With rev-vdW-DF2, we obtain for Co(CH2CHCH2)(CO)3 adsorbed on Co/Si-terminated CoSi(100) precovered with 14.1 Si per nm² (1.56 nm² cell) (remark: the surface itself rearranges) a sum of net atomic Bader charges over the adsorbate of -0.74 e and a change in work function due to adsorption of -0.31 eV.

Calculations on MoI4 adsorbed on Mo(110) precovered with 7.1 CH3 per nm² (1.12 nm² cell) with rev-vdW-DF2 (remark: the layer rearranges into a higher form than its reference, and a lower one may exist; an adsorbed state may be short-lived) yield a sum of net atomic Bader charges over the adsorbate of -0.89 e, a change in work function due to adsorption of 1.37 eV and a maximum harmonic vibrational wavenumber of the adsorbate of 259 1/cm.

Calculations on SiH2Cl2 adsorbed on Ni/Si-terminated NiSi(111) precovered with 8.6 CO per nm² (1.16 nm² cell) with rev-vdW-DF2 (remark: the surface itself rearranges) yield a sum of net atomic Bader charges over the adsorbate of 0.03 e, a change in work function due to adsorption of -0.03 eV and a maximum harmonic vibrational wavenumber of the adsorbate of 2252 1/cm.

With rev-vdW-DF2, we obtain for SiH₄ adsorbed on Si-terminated CoSi₂(111) precovered with 4.0 (Cp) per nm² (1.49 nm² surface supercell) (remark: the layer has a lower arrangement that the search missed) a sum of net atomic Bader charges over the adsorbate of 0.00 e, a change in work function due to adsorption of 0.03 eV and a maximum harmonic vibrational wavenumber of the adsorbate of 2191 1/cm.